First-principles data

Calculations on a surface S atom (bonded to 3 Zn; accepting an H bond from N, accepting an H bond from S; 2.0 Å below the adsorbate-free surface's top heavy atom) beside reacted NH3 (turned into NH4 (with H from the slab, with no bond to the surface)) on sphalerite-type ZnS(110) with one H$_2$S for each top-layer Zn, one third of them dissociated into SH and H (coverage 0.82 per nm²) with r²SCAN+rVV10 (remark: the surface is metastable, as it has a lower form; other products may be lower) yield a shortest S–Zn bond length of 2.29 angstrom, a d$_{max}$(S–Zn) of 2.37 angstrom, a H···A distance as acceptor A in S–H···A of 2.39 angstrom and a H···A distance as acceptor A in N–H···A of 2.08 angstrom.